First-principles data

Crystal & Space group & System & Theory & Remark & Result \\
\hline
indium(II) selenide & - & (001)-oriented film, ~9 Å thick, outermost In replaced by Ga & DFT (LDA) & - & work function 4.67 eV \\
enargite (Cu$_{3}$AsS$_{4}$) & - & Ti dopant on an As site (Ti$_{\mathrm{As}}$), substitution level 1/4 & DFT-HSE06 & doubtful: it includes the strain energy of another functional's geometry & substitution energy -2.90 eV \\
MgCd$_{2}$Se$_{3}$ & Cc & - & DFT-r2SCAN & - & hole mass (harmonic mean over directions) 0.364 m_e \\
RbTlZn$_{2}$Sb$_{2}$ & P-3m1 & neutral Zn vacancy (V$_{\mathrm{Zn}}$), 24-site supercell & DFT-r2SCAN & - & mean outward shift of the defect site's first shell of neighbours -0.060 Å; largest shift of a host atom 0.157 Å \\
Rb$_{2}$CuAuCl$_{6}$ & I4/mmm & (100) surface plane, 3.5 Å thick & DFT-HSE06 & - & electron affinity 4.73 eV \\
BaRa$_{3}$Te$_{4}$ & Pm-3m & - & DFT-HSE06 & - & theoretical band gap 2.51 eV \\
HK2RbTe & P4/mmm & substitutional Cs on the Rb site, 12.5% Cs doping & DFT-HSE06 & doubtful & theoretical widest gap near the Fermi level 3.426 eV; theoretical gap between filled and empty levels 3.426 eV \\
ZnIn$_{2}$SSe$_{3}$ & P1 & neutral antisite Se on the S sublattice (Se$_{\mathrm{S}}$), 35-atom cell, chemical potentials of the pure elements & DFT-PBEsol & - & formation energy 0.15 eV \\